Calculated properties

The (Ti_{Hf}–Lu_{Hf}) defect complex in monoclinic hafnia (charge +1, spin 1, about C1 symmetry, nucleus: Ti with 7 O at 1.82 to 2.22 Å, part of the defect, 2.08 Å from the atom with the most spin) was studied in PBEsol on HSE06 geometries (remark: not checked against measurements), where its quadrupole coupling eQVzz/h of ⁴⁷Ti equals 23.9 MHz. Within r2SCAN on HSE06 geometries, Os_{Al} in 2H-aluminum nitride (charge -1, spin 1, about C3v symmetry, nucleus: Al with 4 N at 1.88 to 1.90 Å, 5.42 Å from the atom with the most spin, mean of 3 alike) (remark: the isotropic part lacks core polarization) is found to have an isotropic ²⁷Al hyperfine coupling a of 2.25 MHz and an axial ²⁷Al hyperfine coupling b (A∥ = a + 2b) of 0.20 MHz. Within rev-vdW-DF2, interstitial S in the subsurface of Sc-terminated ScSi(010) (axes c < a < b, 1.7 S atoms/nm², most stable site 2.15–4.3 Å below the surface) (remark: this method missed its lab check on pure metals; metastable, as a structure with a displaced host atom lies over 1 eV lower) is found to have an absorption energy (S taken from gaseous H2S minus H2, negative if exothermic) of 0.29 eV and an energy relative to S on the surface of 2.56 eV. Within HSE06, Clᵢ in zinc-blende boron arsenide (lowest-energy state along the hop path) (remark: not checked against measurements) is found to have a lowest principal value of the elastic dipole (positive if it expands the crystal) (charge -1, Fermi level at the valence band top) of 8.6 eV, a middle principal value of the elastic dipole (positive if it expands the crystal) (charge -1, Fermi level at the valence band top) of 8.7 eV and a highest principal value of the elastic dipole (positive if it expands the crystal) (charge -1, Fermi level at the valence band top) of 46.0 eV. the ligand redistribution InH₂Cl(g) + BH₃(g) → InH₃(g) + BH₂Cl(g) was studied in collision-limit rate theory on r2SCAN-D4//ωB97X-D3(BJ) (remark: not checked against measurements; no saddle was found, and the real rate may be far lower), where its log10 of an upper bound on the rate constant in cm³ molecule⁻¹ s⁻¹ (100 °C, high-pressure limit) equals -12.9, its log10 of an upper bound on the rate constant in cm³ molecule⁻¹ s⁻¹ (200 °C, high-pressure limit) equals -12.2, its log10 of an upper bound on the rate constant in cm³ molecule⁻¹ s⁻¹ (300 °C, high-pressure limit) equals -11.7 and its log10 of an upper bound on the rate constant in cm³ molecule⁻¹ s⁻¹ (400 °C, high-pressure limit) equals -11.3. The band of the O-H stretch of weakly hydrogen-bonded OH bonded to Hf and Si (one mode per cell) at the reacting site after the step O-H* + O-Hf(OMe)3* → (O)2Hf(OMe)2* + MeOH (earlier: Hf(OMe)4 monomer binds at O-H and loses OMe as MeOH) on a-SiO₂ surface at a coverage of 4.1 OH/nm² (1.5 nm² per periodic cell) was studied in rev-vdW-DF2 (remark: one small patch, and a learned potential made the glass; the product may have lower forms), where its mean length of the stretching bonds equals 0.978 Å. An O atom (bonded to 3 Ga; 3.04 Å from the defect) at interstitial H (charge -1; as H on metal; nearest metals Ga at 1.5 Å, Zn at 2.4 Å, Ga at 2.5 Å, Ga at 2.9 Å and Ga at 3.3 Å) in amorphous Ga-Zn-O with Ga:Zn = 2:1 was studied in LAK on r2SCAN geometries (remark: such values missed their lab check; a learned potential made the glass; usually not the lowest form at this charge; the sign means little, as η is near 1), where its quadrupole coupling C_Q of ¹⁷O equals -5.14 MHz. Within HSE06, the (Cuᵢ–Zn_{Si}) defect complex in c-silicon (total spin moment of 1 μB in the 0 charge state and 0 μB in the -1 charge state) (remark: such values missed their lab check) is found to have a relaxation energy (charge 0, from the geometry of charge -1) of 0.10 eV, a Huang Rhys factor (charge 0, from the geometry of charge -1) of 5.2, an effective phonon energy (charge 0, along the 0/-1 configuration coordinate) of 19 meV, a relaxation energy (charge -1, from the geometry of charge 0) of 0.13 eV, a Huang Rhys factor (charge -1, from the geometry of charge 0) of 5.6 and an effective phonon energy (charge -1, along the 0/-1 configuration coordinate) of 22 meV. a vacant O site with 2 of the surrounding O atoms replaced by 2 N near the SiO₂/InGaZnO₄ interface (both amorphous, model 2) (at a depth of 0.5 Å in amorphous InGaZnO₄ from interface 2) was studied in r2SCAN (remark: one site in one model; the glass itself may hold the carrier; involves a charge at which two N have bonded as N2 or its anion; a nearby site is lower; a lower state of another sort isn't counted; the defect moves or rebonds away from this site; includes a wider rearrangement of the stack; an unsure charge correction; the same calculation in HSE06 missed its lab check), where its transition level above valence band of amorphous InGaZnO4 (+3/0) equals 0.82 eV. An O atom (bonded to 1 In and 2 Ga; to 1 In, 2 Ga and 1 Zn without the defect; 2.46 Å from the defect) at interstitial H (charge -1; as H on metal; nearest metals In at 1.9 Å, Ga at 1.9 Å, Zn at 2.0 Å, Ga at 3.1 Å and Ga at 3.3 Å) in amorphous multicomponent oxide with In, Ga and Zn cations in a mole ratio of 1:3:2 was studied in HSE06 on r2SCAN geometries (remark: such values missed their lab check; a learned potential made the glass; usually not the lowest form at this charge), where its quadrupole coupling C_Q of ¹⁷O equals 5.19 MHz. Within HSE06 on r2SCAN geometries, an O atom (bonded to 3 Ga; 2.36 Å from the defect) at interstitial H (charge -1; as a hydroxyl; nearest metals Ga at 2.4 Å, Ga at 2.6 Å, Ga at 2.7 Å, Zn at 3.0 Å and Ga at 3.2 Å) in amorphous Ga-Zn-O with Ga:Zn = 5:1 (remark: such values missed their lab check; a learned potential made the glass; metals trap two of the electrons) is found to have a quadrupole coupling C_Q of ¹⁷O of 6.03 MHz. Within ωB97M-V/C-PCM//B3LYP-D4, germanium Ge-Ge bond oxidation (aqueous, oxidizer H₂SO₅, cluster model Ge(GeH₃)₃-GeH₃) (microsolvated by 3 additional waters, 1 M etchant with its components preassociated, oxidation in a single step) (remark: this method missed its lab check; the change with temperature is unreliable; probably too high, as this functional overestimates saddles with a long O-O bond; ωB97M-V's barriers for Ge and SiGe are far above those from measured etch rates) is found to have a log10 of the Eyring rate per bond in s⁻¹ (80 °C, 1 mol/L of preassociated etchant) of -11.9 and a log10 of the Eyring rate per bond in s⁻¹ (130 °C, 1 mol/L of preassociated etchant) of -9.9. one zirconium atom on an unsupported 1H-phase MoTe₂ monolayer with one tellurium vacancy on the upper side (at the top of the penetration barrier) was studied in r2SCAN+rVV10, where its deformation energy of the sheet equals 0.97 eV. the gas-phase ligand exchange Ti(CH3)Cl3 + SiH(CH3)3 → TiHCl3 + Si(CH3)4 was studied in transition-state theory with Eckart tunneling on ωB97M-V//ωB97X-D3(BJ) (remark: not checked against measurements), where its log10 of the rate constant in cm³ molecule⁻¹ s⁻¹ (100 °C, high-pressure limit) equals -33.3, its log10 of the rate constant in cm³ molecule⁻¹ s⁻¹ (200 °C, high-pressure limit) equals -29.7, its log10 of the rate constant in cm³ molecule⁻¹ s⁻¹ (300 °C, high-pressure limit) equals -27.2 and its log10 of the rate constant in cm³ molecule⁻¹ s⁻¹ (400 °C, high-pressure limit) equals -25.5. gaseous GaCl3(PMe3) (name: trichloro(trimethylphosphine)gallium) was studied in binary-encounter-Bethe (BEB) theory on Hartree-Fock orbitals with an ωB97M-V threshold (remark: this method missed its lab check), where its peak total electron-impact ionization cross section equals 23.1 Å². The (Ca_{Ga}–B_{Ga}) defect complex in hexagonal gallium(III) nitride (total spin moment of 1 μB in the 0 charge state and 0 μB in the -1 charge state) was studied in HISS (remark: such values missed their lab check), where its vertical emission energy if radiative (electron capture at charge 0) equals 1.70 eV, its vertical photoionization energy (electron release from charge -1) equals 3.34 eV, its vertical emission energy if radiative (hole capture at charge -1) equals 0.72 eV and its vertical photoionization energy (hole release from charge 0) equals 2.36 eV. An O atom (neighbours In at 2.04 Å (which has 5 O), In at 2.11 Å (5 O), In at 2.14 Å (5 O); 2.62 Å from the defect) at an O vacancy (charge +2; the missing O was bonded to 4 In; nearest metals In at 2.1 Å, In at 2.4 Å, In at 2.4 Å, In at 2.7 Å and In at 3.6 Å) in amorphous In-Ga-Zn oxide (In:Ga:Zn = 10:1:1) (1 eV broadening, energy scale calibrated to ZnO's measured peak) was studied in LAK with a full core hole on r2SCAN geometries (remark: not checked against measurements; a learned potential made the glass), where its peak cross-section of the O K-edge absorption (1st of 4 peaks) equals 0.82 Mb, its peak cross-section of the O K-edge absorption (2nd of 4 peaks) equals 0.79 Mb, its peak cross-section of the O K-edge absorption (3rd of 4 peaks) equals 0.53 Mb and its peak cross-section of the O K-edge absorption (4th of 4 peaks) equals 0.49 Mb. SiMe3(NMe2) adsorbed on chlorinated α-Al2O3(0001), with 5.1 terminal Cl and 5.1 bridging OH per nm² (molecular adsorbate, areal density 0.73 nm⁻²) was studied in rev-vdW-DF2//r2SCAN+rVV10 (remark: not checked against measurements), where its adsorption energy (negative if bound) equals -0.30 eV. a free-standing La₂O₃ (0001) thin film of 4 cation layers (hexagonal, P-3m1) (indexed using lattice parameters 3.9, 3.9 and 6.1 Å, applied biaxial strain of -2%, nothing adsorbed) was studied in r2SCAN+rVV10 (remark: not checked against measurements), where its effective coordination number in cation layer 1 (counted from the surface, mean of both faces) equals 4.7 and its effective coordination number in cation layer 2 (counted from the surface, mean of both faces) equals 5.9. A surface N atom (bonded to 2 Si, and to Hf of the adsorbate; 1.5 Å below the adsorbate-free surface's top heavy atom) beside the adsorbed product of the step Hf-N-H* + Si2Cl6 → Hf-N-Si(SiCl3)Cl2* + HCl (earlier: HfCl4 binds at N-H and loses Cl as HCl, then NH3 replaces the grafted group's Cl with NH2, releasing HCl (three times); SiCl3 = trichlorosilyl) on β-Si₃N₄(0001) termination carrying 6.0 NH₂ + 6.0 NH per nm² (areal coverage of 0.67 per square nanometer) was studied in r2SCAN+rVV10 (remark: the product may have lower forms), where its bond length N-Si equals 1.69 Å and its bond length N-Hf (to the adsorbate) equals 2.13 Å. Within r2SCAN, an O atom (bonded to 1 In and 3 Zn; 3.52 Å from the defect) at interstitial H (charge -1; as a hydroxyl; nearest metals Zn at 2.5 Å, Zn at 2.7 Å, In at 2.8 Å, In at 2.8 Å and In at 3.0 Å) in amorphous In-Zn-O with In:Zn = 1:1 (remark: such values missed their lab check; a learned potential made the glass; it may ionize in a larger cell; metals trap two of the electrons, and in HSE06 such forms are almost never as stable as charge +1) is found to have a quadrupole coupling C_Q of ¹⁷O of -3.32 MHz and a field-gradient asymmetry η of 0.84. Within r2SCAN, an O atom (bonded to 2 In and 1 Ga; 2.41 Å from the defect) at an O vacancy with one H 2.7 Å away (charge -1; as H on metal; the missing O was bonded to 1 In and 2 Ga; the metals nearest to the vacant site are Ga at 0.8 Å, In at 2.3 Å, Ga at 2.8 Å, Ga at 3.2 Å and Ga at 3.5 Å) in amorphous In-Ga-O with In:Ga = 1:2 (remark: not checked against measurements; a learned potential made the glass; metals trap two of the electrons, and in HSE06 such forms are almost never as stable as charge +1; without the cell's charged background, about 0.2 eV higher per unit of positive charge; with the core hole its sign may differ) is found to have an initial-state O 1s binding-energy shift (relative to its element's mean in the defect-free film) of -0.78 eV and an initial-state O 1s binding-energy shift (relative to the same atom without the defect) of -0.30 eV. Within PBEsol on rescaled r2SCAN geometries, an isolated 0.78 nm thick (10-11) slab of NbSi₂ (niobium disilicide) (P6₂22, #180) (20 atomic layers, symmetric Si termination, as-cut d12 = 0.67 Å to the subsurface Si layer, T = 300 K, I ∥ [1-210]) (remark: not checked against measurements; partly reconstructed from the ideal cut) is found to have a ballistic conductance per width (Fermi level shifted by -0.2 eV) of 2.13 G₀/nm, a ballistic conductance per width (Fermi level shifted by -0.1 eV) of 1.65 G₀/nm, a ballistic conductance per width (Fermi level shifted by +0.1 eV) of 1.65 G₀/nm and a ballistic conductance per width (Fermi level shifted by +0.2 eV) of 1.26 G₀/nm. an O vacancy with added N near the interface of nitrided SiO2 on the polar faces of 4H-SiC (0.9 Å into the amorphous SiO2 from interface 1, the Si face, (0001), of 4H-SiC against nitrided SiO2) was studied in HSE06 (remark: one site in one model; its rebonding leaves an atom further out short of a bond; this method missed its lab check), where its transition level above valence band of 4H-SiC (+1/0) equals 0.04 eV.